{"formula": "ordered W0.5Mo0.5Ru", "sg": "I4/mmm", "xc": "r²SCAN", "formation energy from the elements [eV atom⁻¹]": 0.08}
{"formula": "S2Ta3", "sg": "I4/mmm", "xc": "HSE", "remark": "doubtful: it includes the strain energy of another functional's geometry", "formation energy from the elements [eV atom⁻¹]": -0.73}